Relaxed structures from a DFT study of these cases:
- the reaction Cd* + F* + C2H6(g) → Cd(C2H5)* + HF(g) at a top Cd atom (originally bonded to 7 F) on CdF2(111)
- the reaction Cd(C2H5)* + F* → Cd vacancy + CdF(C2H5)(g) at a top Cd atom (originally bonded to 7 F) on CdF2(111)
- the reaction Cd* + 2 F* → Cd vacancy + CdF2(g) at a top Cd atom (originally bonded to 7 F) on CdF2(111)
- the reaction Cd* + 2 F* + C2H6(g) → Cd vacancy + CdF(C2H5)(g) + HF(g) at a top Cd atom (originally bonded to 7 F) on CdF2(111)
- the etch reaction CdF2(s) + C2H6(g) → CdF(C2H5)(g) + HF(g) of bulk CdF2 (Fm-3m)
- the reaction Cd* + F* + Zn(C2H5)2(g) → Cd(C2H5)* + ZnF(C2H5)(g) at a top Cd atom (originally bonded to 7 F) on CdF2(111)
- the reaction Cd* + 2 F* + Zn(C2H5)2(g) → Cd vacancy + CdF(C2H5)(g) + ZnF(C2H5)(g) at a top Cd atom (originally bonded to 7 F) on CdF2(111)
- a top Cd atom (originally bonded to 7 F) carrying 1 C2H5 (the surface has 1 F fewer) on CdF2(111)

They can include metastable forms and reference structures, such as a clean host or a free molecule. Learned potentials proposed many of the starting structures, and made any amorphous part.

A slab (2 C, 36 Cd, 71 F and 5 H atoms), relaxed in r2SCAN+rVV10 with the first 24 atoms held:
114
Lattice="13.1402 0 0 6.5701 11.3798 0 0 0 27.5" pbc="T T F"
F 0 -0.001 6.001
F 6.57 0 6.001
F 3.285 1.897 6.001
F 9.856 1.896 6
F 6.569 3.794 6.001
F 13.14 3.795 6.001
F 3.284 5.689 6.001
F 9.854 5.689 6.001
F 6.571 7.588 6.001
F 13.14 7.586 6.001
F 9.855 9.484 6
F 16.425 9.484 6.001
Cd 2.191 0 6.79
Cd 8.761 0 6.79
Cd 5.476 1.897 6.79
Cd 12.045 1.897 6.79
Cd 2.19 3.793 6.79
Cd 8.761 3.793 6.791
Cd 5.476 5.689 6.791
Cd 12.046 5.69 6.79
Cd 8.76 7.586 6.79
Cd 15.331 7.586 6.79
Cd 5.476 9.483 6.79
Cd 12.046 9.483 6.789
F 4.381 0.007 7.562
F 10.949 0.001 7.556
F 1.097 1.901 7.562
F 7.66 1.9 7.561
F 4.39 3.777 7.59
F 10.947 3.8 7.564
F 7.659 5.69 7.563
F 14.244 5.692 7.573
F 10.951 7.588 7.555
F 17.515 7.58 7.571
F 7.662 9.49 7.564
F 14.242 9.472 7.572
F 2.204 0.012 9.113
F 8.741 0.012 9.104
F 12.045 1.905 9.1
F 2.203 3.804 9.123
F 8.743 3.788 9.113
F 5.46 5.685 9.124
F 12.069 5.701 9.111
F 8.753 7.591 9.1
F 15.339 7.574 9.14
F 12.045 9.506 9.105
F 18.594 9.467 9.111
F 5.502 1.852 9.155
Cd 10.955 0.02 9.857
Cd 1.105 1.894 9.88
Cd 7.663 1.888 9.902
Cd 4.369 3.812 9.938
Cd 10.958 3.804 9.88
Cd 7.662 5.681 9.88
Cd 14.248 5.687 9.922
Cd 4.377 7.575 9.922
Cd 10.931 7.593 9.857
Cd 7.653 9.482 9.88
Cd 14.25 9.458 9.896
Cd 10.959 11.378 9.902
F 9.875 5.686 10.627
F 6.565 11.361 10.626
F 3.311 1.918 10.686
F 9.852 1.912 10.651
F 6.54 3.781 10.686
F 13.145 3.78 10.658
F 6.58 7.576 10.659
F 13.104 7.636 10.65
F 9.844 9.494 10.651
F 16.401 9.54 10.651
F 16.42 5.699 10.759
F 13.206 11.266 10.766
F 10.99 0.076 12.178
F 1.079 1.841 12.161
F 7.666 1.892 12.213
F 10.958 3.808 12.205
F 7.722 5.676 12.162
F 14.103 5.72 12.223
F 10.865 7.59 12.177
F 17.56 7.717 12.222
F 7.649 9.484 12.205
F 10.954 11.376 12.213
F 4.354 3.839 12.316
F 14.397 9.205 12.451
Cd 12.976 7.528 12.949
Cd 16.558 9.597 12.949
Cd 0.025 0.024 12.99
Cd 3.282 1.887 13.011
Cd 9.861 1.933 12.98
Cd 6.581 3.792 13.011
Cd 13.131 3.773 12.996
Cd 9.822 5.681 12.99
Cd 6.592 7.585 12.996
Cd 9.821 9.497 12.98
Cd 13.157 11.351 13.029
Cd 3.296 5.672 13.172
F 8.776 0.005 13.74
F 12.034 9.473 13.74
F 5.495 1.861 13.781
F 12.034 1.911 13.792
F 15.208 3.602 13.824
F 8.767 3.779 13.793
F 5.702 5.7 13.823
F 11.949 5.706 13.826
F 8.754 7.604 13.792
F 18.65 9.575 13.826
F 8.77 11.367 13.793
H 14.584 7.16 14.666
H 16.124 8.007 14.686
C 15.675 6.999 14.751
C 15.974 6.424 16.136
H 15.513 5.441 16.252
H 3.909 6.295 16.274
H 15.607 7.063 16.946

A slab (2 C, 36 Cd, 71 F and 5 H atoms), relaxed in r2SCAN+rVV10 with the first 24 atoms held:
114
Lattice="13.1402 0 0 6.5701 11.3798 0 0 0 27.5" pbc="T T F"
F 0 -0.001 6.001
F 6.57 0 6.001
F 3.285 1.897 6.001
F 9.856 1.896 6
F 6.569 3.794 6.001
F 13.14 3.795 6.001
F 3.284 5.689 6.001
F 9.854 5.689 6.001
F 6.571 7.588 6.001
F 13.14 7.586 6.001
F 9.855 9.484 6
F 16.425 9.484 6.001
Cd 2.191 0 6.79
Cd 8.761 0 6.79
Cd 5.476 1.897 6.79
Cd 12.045 1.897 6.79
Cd 2.19 3.793 6.79
Cd 8.761 3.793 6.791
Cd 5.476 5.689 6.791
Cd 12.046 5.69 6.79
Cd 8.76 7.586 6.79
Cd 15.331 7.586 6.79
Cd 5.476 9.483 6.79
Cd 12.046 9.483 6.789
F 10.95 0.005 7.556
F 1.125 1.949 7.597
F 7.671 1.895 7.555
F 4.381 3.792 7.562
F 10.946 3.79 7.556
F 7.604 5.69 7.598
F 14.234 5.69 7.562
F 4.382 7.588 7.56
F 10.946 7.59 7.555
F 14.266 9.43 7.598
F 7.671 9.485 7.556
F 10.95 11.374 7.556
F 2.192 0.01 9.098
F 5.486 1.88 9.086
F 12.054 1.903 9.098
F 8.75 3.797 9.099
F 12.027 5.69 9.086
F 8.751 7.582 9.099
F 5.485 9.499 9.085
F 12.054 9.476 9.098
F 15.332 11.37 9.098
F 2.281 3.95 9.227
F 5.293 5.69 9.227
F 15.422 7.429 9.227
Cd 10.95 0.014 9.889
Cd 1.099 1.902 9.885
Cd 7.678 1.891 9.89
Cd 4.425 3.715 9.911
Cd 10.939 3.786 9.889
Cd 7.659 5.69 9.886
Cd 14.146 5.69 9.912
Cd 10.939 7.593 9.889
Cd 4.426 7.665 9.911
Cd 7.677 9.489 9.889
Cd 14.239 9.478 9.885
Cd 10.95 11.366 9.889
F 6.551 0.033 10.628
F 9.893 5.69 10.628
F 6.552 11.347 10.627
F 3.293 1.891 10.651
F 9.856 1.897 10.65
F 6.571 3.785 10.652
F 13.132 3.797 10.651
F 6.571 7.595 10.652
F 13.134 7.583 10.652
F 9.856 9.483 10.651
F 16.433 9.488 10.651
F 1.054 1.825 12.116
F 4.231 4.049 12.13
F 7.748 5.69 12.118
F 14.531 5.689 12.133
F 4.232 7.33 12.13
F 14.194 9.555 12.117
F 4.357 0.016 12.201
F 7.663 1.925 12.201
F 10.977 3.782 12.201
F 10.977 7.598 12.2
F 7.663 9.454 12.201
F 17.497 11.364 12.2
Cd 6.553 0.031 12.97
Cd 3.244 1.907 12.98
Cd 9.856 1.897 13.003
Cd 6.582 3.835 12.982
Cd 13.17 3.763 12.98
Cd 9.891 5.69 12.971
Cd 6.582 7.545 12.982
Cd 13.17 7.617 12.98
Cd 9.856 9.483 13.002
Cd 16.384 9.473 12.98
Cd 6.553 11.349 12.97
Cd 3.29 5.691 13.602
F 5.425 1.984 13.659
F 12.147 5.69 13.658
F 5.424 9.396 13.659
F 8.725 0.032 13.755
F 12.036 1.85 13.755
F 8.807 3.808 13.755
F 8.807 7.572 13.755
F 12.036 9.529 13.755
F 8.725 11.348 13.754
F 2.003 3.47 13.892
F 5.843 5.69 13.892
F 15.145 7.908 13.89
C 3.296 5.678 15.792
H 3.854 4.778 16.052
H 14.458 4.832 16.077
H 3.888 6.552 16.065
H 14.494 6.598 16.095
C 15.043 5.7 16.385
H 15.084 5.688 17.482

A slab (2 C, 36 Cd, 71 F and 5 H atoms), relaxed in r2SCAN+rVV10 with the first 24 atoms held:
114
Lattice="13.1402 0 0 6.5701 11.3798 0 0 0 27.5" pbc="T T F"
F 0 -0.001 6.001
F 6.57 0 6.001
F 3.285 1.897 6.001
F 9.856 1.896 6
F 6.569 3.794 6.001
F 13.14 3.795 6.001
F 3.284 5.689 6.001
F 9.854 5.689 6.001
F 6.571 7.588 6.001
F 13.14 7.586 6.001
F 9.855 9.484 6
F 16.425 9.484 6.001
Cd 2.191 0 6.79
Cd 8.761 0 6.79
Cd 5.476 1.897 6.79
Cd 12.045 1.897 6.79
Cd 2.19 3.793 6.79
Cd 8.761 3.793 6.791
Cd 5.476 5.689 6.791
Cd 12.046 5.69 6.79
Cd 8.76 7.586 6.79
Cd 15.331 7.586 6.79
Cd 5.476 9.483 6.79
Cd 12.046 9.483 6.789
F 7.668 1.896 7.525
F 10.949 0.006 7.568
F 14.203 1.896 7.573
F 4.378 3.806 7.575
F 10.948 3.786 7.566
F 7.663 5.691 7.57
F 14.244 5.689 7.574
F 4.392 7.55 7.587
F 10.963 7.613 7.575
F 7.668 9.484 7.562
F 14.234 9.482 7.562
F 10.956 11.376 7.569
F 2.196 0.013 9.106
F 8.75 0.001 9.105
F 5.457 1.932 9.091
F 2.197 3.783 9.121
F 8.758 3.798 9.105
F 12.061 5.689 9.096
F 8.773 7.585 9.113
F 15.35 7.583 9.119
F 18.587 9.447 9.097
F 11.958 1.897 9.165
F 5.515 5.616 9.18
F 12.088 9.554 9.159
Cd 7.65 1.915 9.783
Cd 4.385 0.03 9.905
Cd 14.211 1.889 9.866
Cd 10.957 3.804 9.897
Cd 7.683 5.689 9.896
Cd 14.271 5.683 9.938
Cd 4.376 7.544 9.948
Cd 10.978 7.601 9.88
Cd 7.66 9.472 9.875
Cd 14.248 9.478 9.874
Cd 17.502 11.357 9.893
Cd 4.369 3.807 9.974
F 9.899 5.683 10.633
F 9.866 9.502 10.65
F 6.539 11.326 10.61
F 3.298 1.903 10.669
F 13.148 3.805 10.666
F 6.565 7.584 10.668
F 13.154 7.561 10.653
F 16.422 9.487 10.673
F 6.601 0.216 10.772
F 9.666 1.902 10.792
F 6.64 3.644 10.817
F 3.289 5.68 10.751
F 14.166 1.8 12.103
F 14.143 9.541 12.101
F 4.341 0.01 12.25
F 10.967 0.002 12.205
F 10.993 3.788 12.213
F 7.757 5.714 12.15
F 10.968 7.607 12.178
F 7.675 9.471 12.198
F 4.345 3.793 12.333
F 14.242 5.695 12.303
F 17.511 7.591 12.277
Cd 3.219 1.868 12.963
Cd 10.012 1.899 13.041
Cd 13.16 3.786 13.014
Cd 9.875 5.706 12.952
Cd 6.588 7.636 13.016
Cd 13.125 7.579 13.01
Cd 9.836 9.463 12.997
Cd 16.416 9.511 12.974
Cd 13.064 11.25 13.036
Cd 6.591 11.358 12.99
Cd 6.517 3.951 13.069
Cd 16.398 5.735 13.329
F 8.657 0.205 13.559
F 5.847 1.891 13.569
F 8.685 3.597 13.571
F 12.094 1.875 13.837
F 11.976 5.69 13.783
F 8.808 7.581 13.78
F 11.985 9.448 13.834
F 18.618 9.543 13.785
F 8.752 11.347 13.791
F 1.991 3.403 13.892
F 15.118 8.013 13.882
F 5.864 5.808 13.964
C 16.387 5.705 15.526
H 3.823 4.817 15.785
H 14.431 4.815 15.834
H 3.823 6.591 15.793
H 14.428 6.585 15.841
C 14.997 5.7 16.128
H 15.048 5.695 17.225

A slab (2 C, 36 Cd, 71 F and 5 H atoms), relaxed in r2SCAN+rVV10 with the first 24 atoms held:
114
Lattice="13.1402 0 0 6.5701 11.3798 0 0 0 27.5" pbc="T T F"
F 0 -0.001 6.001
F 6.57 0 6.001
F 3.285 1.897 6.001
F 9.856 1.896 6
F 6.569 3.794 6.001
F 13.14 3.795 6.001
F 3.284 5.689 6.001
F 9.854 5.689 6.001
F 6.571 7.588 6.001
F 13.14 7.586 6.001
F 9.855 9.484 6
F 16.425 9.484 6.001
Cd 2.191 0 6.79
Cd 8.761 0 6.79
Cd 5.476 1.897 6.79
Cd 12.045 1.897 6.79
Cd 2.19 3.793 6.79
Cd 8.761 3.793 6.791
Cd 5.476 5.689 6.791
Cd 12.046 5.69 6.79
Cd 8.76 7.586 6.79
Cd 15.331 7.586 6.79
Cd 5.476 9.483 6.79
Cd 12.046 9.483 6.789
F 1.109 1.92 7.564
F 7.674 1.891 7.557
F 4.376 3.806 7.568
F 10.951 3.786 7.559
F 7.67 5.672 7.569
F 14.249 5.693 7.568
F 4.384 7.592 7.58
F 10.941 7.59 7.557
F 7.653 9.483 7.576
F 14.218 9.478 7.569
F 10.944 11.377 7.559
F 17.527 11.368 7.576
F 5.464 1.929 9.088
F 12.052 1.88 9.109
F 8.798 3.729 9.131
F 5.457 5.701 9.132
F 12.08 5.696 9.087
F 8.748 7.582 9.112
F 15.351 7.575 9.133
F 5.458 9.453 9.142
F 11.972 9.484 9.13
F 8.743 11.378 9.109
F 15.333 11.367 9.112
F 2.244 3.887 9.161
Cd 1.119 1.937 9.837
Cd 7.696 5.647 9.85
Cd 14.183 9.488 9.85
Cd 4.344 0.025 9.879
Cd 7.659 1.883 9.881
Cd 10.99 3.774 9.878
Cd 10.942 7.575 9.881
Cd 7.629 9.465 9.904
Cd 17.522 11.337 9.905
Cd 4.392 3.839 9.955
Cd 14.269 5.723 9.955
Cd 4.383 7.592 9.961
F 6.513 0.048 10.606
F 3.3 1.926 10.639
F 13.158 3.819 10.639
F 9.926 5.665 10.604
F 6.554 11.354 10.633
F 9.918 1.778 10.735
F 6.577 3.785 10.656
F 6.58 7.546 10.673
F 13.129 7.589 10.654
F 9.724 9.479 10.734
F 16.385 9.471 10.676
F 3.374 5.835 10.932
F 1.102 1.906 12.07
F 7.84 5.59 12.099
F 14.062 9.581 12.1
F 4.319 0.008 12.186
F 7.678 1.88 12.184
F 10.985 3.744 12.185
F 10.931 7.588 12.185
F 4.406 3.782 12.274
F 14.213 5.708 12.268
F 7.411 9.469 12.435
F 17.635 11.147 12.441
F 4.602 7.969 12.586
Cd 0.089 0.156 12.915
Cd 6.725 7.375 12.95
Cd 6.491 0.018 12.977
Cd 3.297 1.913 12.997
Cd 9.875 1.859 13.019
Cd 6.629 3.717 13.008
Cd 13.147 3.814 12.994
Cd 9.911 5.631 12.975
Cd 13.048 7.599 13.009
Cd 9.815 9.483 13.018
Cd 16.162 9.506 12.956
Cd 3.281 5.666 13.29
F 2.17 0.002 13.769
F 8.704 0.04 13.771
F 5.488 1.845 13.799
F 12.055 1.881 13.767
F 8.836 3.726 13.796
F 11.994 5.674 13.801
F 8.823 7.56 13.771
F 11.948 9.517 13.795
F 15.137 3.466 13.872
F 5.946 5.592 13.885
F 15.004 7.949 13.903
C 16.46 5.838 15.467
H 15.411 5.984 15.726
H 16.997 6.766 15.665
H 3.4 3.721 15.932
H 4.983 4.508 15.887
C 3.937 4.642 16.163
H 3.904 4.769 17.253

A molecule (2 C, 1 Cd, 1 F and 5 H atoms), relaxed in r2SCAN+rVV10:
9
pbc="F F F"
Cd -1.46 1.221 -0.249
F -3.138 1.987 -0.872
C 0.347 0.394 0.421
C 0.642 -0.996 -0.133
H 0.295 0.382 1.511
H 1.131 1.103 0.148
H -0.126 -1.72 0.142
H 1.594 -1.373 0.254
H 0.716 -0.997 -1.222
